First-principles data

Cl3 Cs2 Rb1 in No. 164 by WC (remark: doubtful: it includes the strain energy of another functional's geometry) => E_mix (ref. CsCl and RbCl, both Pm-3m) 6.342 meV/atom